Calculated properties

| Crystal | Space group | Case | Theory | Defect formation energy [eV] |
|---|---|---|---|---|
| ZnAg$_3$Au$_{12}$ | P4/mmm, #123 | neutral missing silver atom (VAg) (site 1 of 2), 32-atom cell, from the pure elements | DFT (PBEsol) | 0.74 |